DFT results

- AgCr5S8 in P2_1/m, no. 11: DFT-r2SCAN main component Vzz of the EFG tensor at Ag -10.1 ×10²¹ V/m², asymmetry parameter η of the Ag EFG tensor 0.20
- SrCaRu2Si2 in P4mm: DFT-HSE06 theoretical bandgap energy 0.00 eV
- C6H5NO2S3 in P2_1/c, no. 14: r2SCAN+rVV10 average electron effective mass 13.00 m₀
- N2PSiTi4 in P-6m2, no. 187: DFT-r2SCAN (remark: metallic, and in good metals electrons carry most of the heat) B/G ratio 1.63, compressional wave velocity 8.64 km/s, shear sound velocity 5.02 km/s, average sound velocity 5.57 km/s, Debye temperature TD 720 K, lower limit of lattice thermal conductivity 2.0 W/(m K)